zinc-blende GaP (space group F-43m), vacancy of Ga next to a vacancy of P, charge -3, spin 1/2, about Cs symmetry, nucleus: P with 4 Ga at 2.36 to 2.37 Å, 6.03 Å from the atom with the most spin, mean of 2 alike
functional: HSE06
remark: the isotropic part lacks core polarization
³¹P Fermi contact hyperfine constant: 62.0 MHz
anisotropic part of the ³¹P hyperfine tensor, (A∥ − a_iso)/2: 4.39 MHz

zinc-blende InP (space group F-43m), O on P's site, charge 0, spin 1/2, about Td symmetry, nucleus: P with 4 In at 2.56 Å, 10.22 Å from the atom with the most spin, mean of 4 alike
functional: HSE06
remark: the isotropic part lacks core polarization
³¹P Fermi contact hyperfine constant: 3.65 MHz
anisotropic part of the ³¹P hyperfine tensor, (A∥ − a_iso)/2: 0.07 MHz